Ti4Al2CO (P-3m1) | TPSS (remark: doubtful: it includes the strain energy of another functional's geometry) | formation energy -1.15 eV per atom
Ta4Ge3 (R3m) | r2SCAN (remark: doubtful: it includes the strain energy of another functional's geometry) | formation energy 0.13 eV per atom
TaNbS2Se2, sheet | SevenNet-0 (machine-learned potential) | formation energy -0.95 eV per atom
BeGeP2 (R3m) | LDA | formation energy -0.22 eV per atom
Er2NiSiGe (C2/m) | PBE | formation energy -0.81 eV per atom
HfSn3O8 (Pm) | PBEsol | formation energy -2.18 eV per atom
Sr2YNbO6 (P4/mmm) | PBEsol | formation energy -3.04 eV per atom
YLaSi2O7 (C2) | SevenNet-0 (machine-learned potential) | formation energy -3.25 eV per atom
Rb2SiBrI5 (I4mm) | PBEsol | formation energy -1.05 eV per atom
TaHfTe4 (P2/m) | PW91 (remark: doubtful: it includes the strain energy of another functional's geometry) | formation energy -0.55 eV per atom
ordered Sn0.375Si0.125Ge0.5 (P3m1) | PBEsol | formation energy 0.07 eV per atom
Fe2Co3Ni3 (Fmmm) | MACE-MPA-0 (machine-learned potential) | formation energy -0.03 eV per atom
Sr2ZnP2 (Ibam) | PBE | formation energy -0.95 eV per atom
ordered Hf0.75Zr0.25S2 (Pmm2) | PBE (remark: doubtful: it includes the strain energy of another functional's geometry) | formation energy -1.37 eV per atom
ordered In0.5Ga0.5S (P-6m2) | PBEsol+D3(BJ) | formation energy -0.65 eV per atom
InLi7O4 (C2/m) | SevenNet-0 (machine-learned potential) | formation energy -1.43 eV per atom
In5GaSb6 (C2/m) | PBE | formation energy 0.02 eV per atom
In4GaBN6 (Cm) | PET-MAD-S 1.6 (machine-learned potential) | formation energy -0.27 eV per atom
InAl2P3 (Cm) | PBEsol | formation energy -0.44 eV per atom
RuCo2Si6 (P-3m1) | LDA (remark: doubtful: it includes the strain energy of another functional's geometry) | formation energy -0.50 eV per atom
ordered CsCl0.5I0.5 (R-3m) | MACE-MPA-0 (machine-learned potential) | formation energy -1.86 eV per atom
SbNbAs2Cl2 (P3m1) | vdW-DF-C09 (remark: doubtful: it includes the strain energy of another functional's geometry) | formation energy -0.50 eV per atom
SnO2 (P3221) | MACE-MPA-0+D3(BJ) (machine-learned potential) | formation energy -1.53 eV per atom; vs expt.: SnO2 (tetragonal, P42/mnm): formation enthalpy -580.7 kJ/mol (298 K)
ScB7P8 (Pmm2) | PBE+D3(BJ) | formation energy 0.13 eV per atom
Na2CrGeO5 (P21212) | PBE+U | formation energy -2.06 eV per atom
Y2GeSiO7 (Cm) | r2SCAN+rVV10 | formation energy -3.21 eV per atom
ordered Sn0.125Si0.875C (R3m) | PBEsol+D3(BJ) (remark: doubtful: it includes the strain energy of another functional's geometry) | formation energy -0.07 eV per atom
Co2PdNiGe4 (Pm) | vdW-DF-cx | formation energy -0.28 eV per atom
Au2NiSn (Fm-3m) | PBEsol | formation energy 0.03 eV per atom
CaCr2O4 (Imma) | PBEsol | formation energy -2.28 eV per atom; vs expt.: CaCr2O4 (phase not stated): formation enthalpy -1830 kJ/mol (298 K)
ordered SnS1.75Se0.25 (Pm) | PET-OMAD-S+D3(BJ) (machine-learned potential) | formation energy -0.56 eV per atom
Sn2GeSiO8 (P2/m) | PBEsol | formation energy -1.95 eV per atom